{"compound": "monoclinic Ba2VPO7", "space_group": "Cm, no. 8", "system": "neutral Ba_{i} center, 33-atom simulation cell", "method": "r²SCAN+D3(BJ)-ATM", "net spin magnetisation per cell [μB]": 2, "largest on-site spin moment [μB]": 0.726}